## GdYIr₃Ga [R3m, No. 160]
PET-OMat-S (machine-learned potential) results
formation energy: -0.83 eV per atom

## Cd₃Zn₃S₅Te [P3m1, No. 156]
PBEsol results
remark: without LO-TO splitting
highest zone-center phonon: 328 cm⁻¹